First-principles data

Within r2SCAN+U, monoclinic Mn<sub>2</sub>O<sub>4</sub>H in No. 6 is found to have a mass density of 4.62 g cm⁻³.
tetragonal IrCrKAs<sub>2</sub> in No. 119 was studied in r²SCAN, where its enthalpy of formation equals -0.5 eV atom⁻¹.
monoclinic Cs<sub>2</sub>SiTe<sub>3</sub> in No. 12 was studied in GGA-PBE, where its mass density equals 3.89 g cm⁻³, its E<sub>hull</sub> (compound itself excluded from the hull) equals -6 meV/atom and its cohesive energy E<sub>c</sub> equals 2.92 eV atom⁻¹.
Within HSE, tetragonal ReK<sub>2</sub>Cl<sub>6</sub> in No. 123 is found to have a magnetic moment per atom of 0.3 Bohr magnetons per atom.
Within r2SCAN+U, xieite (Cr<sub>2</sub>FeO<sub>4</sub>) is found to have a magnetic moment per atom of 0.0 Bohr magnetons per atom. As measured, Cr2FeO4 (phase not stated) has a saturation moment per atom of 0.12 μB (4.2 K, measured at 10 kOe).
tetragonal ZnMnLa in No. 129 was studied in r²SCAN (remark: the magnetic order is undecided), where its largest local moment equals 3.93 μ_B, its spontaneous magnetization equals 0.65 T, its absolute value of the spin polarization at E<sub>F</sub> equals 23 % and its E(lowest non-FM order) − E(FM) equals 3 meV per magnetic atom.
orthorhombic MnBiSe<sub>2</sub>Br in No. 62 was studied in r2SCAN+rVV10, where its cell volume per atom equals 26 Å^3/atom.
Within r²SCAN, orthorhombic Sn<sub>4</sub>AuFr<sub>3</sub> in No. 59 is found to have a magnetic moment per atom of 0.0 Bohr magnetons per atom.